Computed values

LiAu2ZnAl (P3m1) (on the lattice of MgAu2ZnAl) was studied in PBEsol, where its density of states within about 0.2 eV of the Fermi level equals 0.351 states/eV per atom, its Drude plasma energy (mean over directions) equals 6.959 eV, its Drude plasma energy (in the basal plane) equals 6.469 eV, its Drude plasma energy (along c) equals 7.846 eV, its resistivity times mean free path, ρλ (mean over directions) equals 10.12 10⁻¹⁶ Ω m² and its resistivity times mean free path, ρλ (in the basal plane) equals 11.80 10⁻¹⁶ Ω m².
ordered LaIn0.5Ga0.5 (Fm-3m) was studied in PBEsol, where its lowest optical phonon at the zone centre (negative if imaginary) equals 107.3 cm⁻¹.
stannite Cu2HgGeS4 (I-42m) (-0.5% biaxial strain in the (110) plane) was studied in r2SCAN+SOC, where its energy relative to the unstrained cell equals 0.429 meV/atom and its mean in-plane stress, positive in tension equals -0.693 GPa.
Within r2SCAN, W2Ge (P-3m1) is found to have a density of 15.24 g/cm³, a mean distance to the nearest neighbour of 2.635 Å, a lattice constant a of 4.489 Å, a lattice constant c of 2.748 Å and a mean distance from the Ge site to its 14 nearest neighbours of 3.000 Å.
ordered KNaS0.5Se0.5 (P4mm) was studied in r2SCAN, where its computed band gap equals 2.87 eV.
Hf3Se (Cmcm) (on the lattice of Ti3Se) was studied in WC, where its density of states within about 0.2 eV of the Fermi level equals 0.436 states/eV per atom.
Within DD-r2SCANH, ordered In0.5Al0.5P0.75As0.25 (P-4m2) (+1.5% uniaxial strain along [110]) is found to have a computed band gap of 2.09 eV.
YZnAsS (R-3m) was studied in rVV10, where its elastic constant C44 equals 23.01 GPa and its Poisson's ratio (Hill average) equals 0.353.
TaBiV2O10 (Amm2) was studied in PBEsol+U (remark: without LO-TO splitting), where its highest zone-center phonon equals 960 cm⁻¹.
YGaO2S (P4mm) was studied in SevenNet-l3i5+D3(BJ) (machine-learned potential), where its volume equals 15.3 Å³ per atom.
LuSbS (I4/mmm) was studied in HSE06, where its lowest optical phonon at the zone centre (negative if imaginary) equals -146.9 cm⁻¹.
Within DD-r2SCANH, LaHfTaO6 (P42nm) is found to have a computed band gap of 5.69 eV.
palladium ditelluride (PdTe2) (Pnnm) (on the lattice of NiTe2) was studied in PET-OMat-S (machine-learned potential) (remark: without LO-TO splitting), where its highest zone-center phonon equals 213 cm⁻¹.
Sc2CH2 (P-3m1) (+0.5% biaxial strain in the (0001) plane) was studied in PET-OMat-S (machine-learned potential) (remark: without LO-TO splitting), where its highest zone-center phonon equals 1128 cm⁻¹.
Within r2SCAN, AlSbAs2 (Cm) is found to have a volume of 22.6 Å³ per atom.
Within r2SCAN+SOC, Y2Ga2Se (R-3m) is found to have a formation energy of -1.35 eV per atom.
Within r2SCAN+D3(BJ), Ti2Nb2SeS (Imma) (remark: without LO-TO splitting) is found to have a highest zone-center phonon of 334 cm⁻¹.
zinc oxide (ZnO) (-1% uniaxial strain along [11-20]) was studied in HISS, where its computed smallest direct gap equals 3.460 eV, its energy relative to the unstrained cell equals 0.531 meV/atom and its uniaxial stress, positive in tension equals -1.447 GPa. Experiment gives unstrained ZnO (P63mc) a band gap of 3.2 eV (bulk).
Within PBEsol, ScHfZnGa (P4mm) is found to have a formation energy of -0.42 eV per atom.
Within SevenNet-l3i5 (machine-learned potential), Sr2AgAuPd2Si4 (C222) is found to have a lowest optical phonon at the zone centre (negative if imaginary) of 48.38 cm⁻¹.
Sr2Fe2OSe2F2 (I4/mmm) (at 12 GPa) was studied in r2SCAN, where its volume equals 15.1 Å³ per atom.
MgBe2Se3 (Cc) was studied in optB86b-vdW, where its formation energy equals -0.94 eV per atom.
IrPdCuAl (F-43m) was studied in HSEsol, where its density of states within about 0.2 eV of the Fermi level equals 0.272 states/eV per atom and its mean Fermi velocity equals 7.384 10⁵ m/s.
Within SevenNet-0 (machine-learned potential), BeAg2TiSe4 (I-4) (at 3 GPa) (remark: without LO-TO splitting) is found to have a highest zone-center phonon of 476 cm⁻¹.